Computed values

We ran HSE06 on Zr3C2Si (space group P6_3/mmc, #194) and found that its volume is 15.0 Å³ per atom. When LiIrBiAsO6 (space group R3) is calculated with r²SCAN+rVV10, the E_form is -1.35 eV atom⁻¹. We ran HSE06 on Bi2RbTlS4 (space group C2, #5) (remark: without LO-TO splitting) and found that its highest-frequency Γ mode without LO–TO splitting is 304 cm⁻¹. We ran HSE06 on InSrCsI6 (space group P312, #149) and found that its theoretical minimum direct band gap is 2.860 eV. When PtPd5La4Ca2 (space group I4/mmm, #139) is calculated with HSE06, the DOS within ~0.4 eV of E_F is 0.479 states/eV per atom and the enthalpy of mixing ΔH_mix from the P4/mmm end members CaLa2Pd3 and CaLa2Pt3 is -9.676 meV atom⁻¹. We ran HISS on Zn2PdLaCa (space group C2, #5) and found that its theoretical bandgap is 0.00 eV. We ran PET-MAD-S 1.6 (machine-learned potential) on Mo2W (space group P-1, #2) (+1.5% biaxial strain in the (010) plane) and found that its volume is 16.2 Å³ per atom. We ran PBEsol on ZnCaNa2F6 (space group Fm-3m, #225) and found that its CBM effective mass is 0.56 m_0.